At the DFT (PBEsol) level, MoW2Re [Ama2] shows a theoretical band gap of 0.00 eV.
According to HSE06@PBE, the Ag3SnP7(010) surface [P21/m] (16.5 Å thick) has a theoretical lowest direct bandgap of 0.618 eV.
At the HSE06@PBE level, a thin (001)-oriented layer of potassium fluoride (KF) (approx. thickness 14 Å, Ag instead of the outermost K) shows an EA of 4.14 eV.
According to PBE+D3(BJ), a two-dimensional structure of ZrSnSe4 [P2/m] (thickness of 2 layers) has an average nearest-neighbor distance of 2.693 Å, a thickness excluding van der Waals radii of 9.311 Å and a mean interlayer d-spacing of 6.099 Å.